Computed values

monoclinic AlSiP (Cm)
functional: DD-RSH-CAM
calculated band-gap energy: 1.82 eV

hexagonal Fe-Ni compound FeNi₂(10-10) slab (P-62m), thickness t = 17.6 Å
functional: HSE12
calculated band-gap energy: 0.00 eV

tetragonal barium copper sulfur fluoride (P4/nmm)
functional: HSE06
calculated band-gap energy: 2.83 eV
experiment: band gap = 3.2 eV (P4/nmm, 298 K, bulk, undoped)

IrAuSn4 (P4/mmm), (101) surface, 7.5 Å film
functional: HISS
calculated band-gap energy: 0.00 eV

orthorhombic lithium magnesium indium oxide (LiMgInO₃) (Imm2)
functional: HSEsol
calculated band-gap energy: 4.13 eV

tetragonal MgIn₂SiO₆ (I4/m)
functional: PBEsol
calculated band-gap energy: 0.77 eV

Mg4NiAu2 (R-3m), (10-10) surface, 3.9 Å film
functional: HSEsol
calculated band-gap energy: 0.00 eV

rhombohedral potassium lithium thallium antimonide (KLiTlSb) (R3m), (11-20) facet, thickness t = 9.4 Å
functional: PBEsol
calculated band-gap energy: 0.38 eV

triclinic Ba₈SnGe₃P₈ (P1)
functional: HSE06
calculated band-gap energy: 0.95 eV

GdZnAsO (P4/nmm), (100) surface, 5.9 Å film
functional: HSE06
calculated band-gap energy: 0.90 eV

tetragonal Ti-Ru-Ni-Al compound Ti₂RuNi₂Al₅ (P4/mmm)
functional: PBEsol
calculated band-gap energy: 0.00 eV

monoclinic hafnium tungsten palladium silicide (Hf₃WPd₄Si₄) (Pm)
functional: HSE12
calculated band-gap energy: 0.00 eV

tetragonal Ir-Cu-Zn compound Ir₂CuZn(110) slab (P4mm), thickness t = 3.8 Å
functional: r²SCAN
calculated band-gap energy: 0.00 eV

Pt2PdIn4 (R-3m), (10-11) surface, 7.2 Å film
functional: HSE06
calculated band-gap energy: 0.00 eV

hexagonal Mg-Pt-Ga compound MgPt₂Ga (P6₃/mmc)
functional: HISS
calculated band-gap energy: 0.00 eV

rhombohedral Mg-Au-In compound Mg₄Au₃In(10-10) slab (R-3m), thickness t = 5.4 Å
functional: HISS
calculated band-gap energy: 0.00 eV

hexagonal lanthanum platinum selenide (La₂PtSe) (P6₃/mmc), (11-20) facet, thickness t = 6.2 Å
functional: PBEsol
remark: doubtful: the gap is so narrow that the bands may be crossed or inverted
calculated band-gap energy: 0.06 eV

monoclinic scandium zirconium nitride (Sc₅ZrN₆) (C2/m), (010) facet, thickness t = 4.8 Å
functional: r²SCAN
calculated band-gap energy: 0.00 eV

monoclinic cadmium gallium tin oxide (CdGa₂SnO₆) (C2/c), (001) facet, thickness t = 8.3 Å
functional: HSE06
calculated band-gap energy: 2.40 eV

orthorhombic Ta-Pd compound Ta₄Pd (Fmmm)
functional: HISS
calculated band-gap energy: 0.00 eV

kotulskite (palladium monotelluride) (P6₃/mmc), (10-10) facet, thickness t = 7.2 Å
functional: HSE03
calculated band-gap energy: 0.00 eV
experiment: bulk PdTe (NiAs type, P63/mmc): band gap = 0 eV (a metal, no gap)

monoclinic Sn₄GeSiC₂ (Pm)
functional: HSE06
calculated band-gap energy: 0.00 eV

tetragonal ordered Sr₂.₅Ca₀.₅Zn₂ (P4/mmm)
functional: rev-vdW-DF2
calculated band-gap energy: 0.00 eV

SrAgBiSe3 (P21/m), (010) surface, 6.3 Å film
functional: HSE06
calculated band-gap energy: 1.55 eV

CdHgS2 (R-3m), (10-10) surface, 5.9 Å film
functional: HSE06
calculated band-gap energy: 1.03 eV

MgIr2Sn2 (P-3m1), (10-10) surface, 11.6 Å film
functional: r²SCAN+SOC
calculated band-gap energy: 0.00 eV

molybdenum nickel boride (MoNiB₂), (001)-oriented film, roughly 13 angstroms thick, using the ordered phase's crystallographic axes, outermost nickel atoms replaced by cobalt
functional: vdW-DF
calculated band-gap energy: 0.00 eV

orthorhombic titanium cobalt nickel silicide (TiCo₂NiSi₂) (Pmn2₁), (100) facet, thickness t = 3.6 Å
functional: HSE06
calculated band-gap energy: 0.40 eV

Mg-Ti-Ir compound Mg₅TiIr₆, (001)-oriented film, ~13 Å thick ({110} of the parent cubic lattice), outermost Mg replaced by In
functional: HSE12s
calculated band-gap energy: 0.00 eV

monoclinic Hf₃ZrC₂N₂ (C2/m)
functional: TM
calculated band-gap energy: 0.00 eV

tetragonal cesium potassium mercury telluride (CsKHgTe) (P4₂22)
functional: revM06
calculated band-gap energy: 3.61 eV

tetragonal calcium cobalt palladium germanide (CaCoPdGe₂) (I-4m2)
functional: PBEsol
calculated band-gap energy: 0.00 eV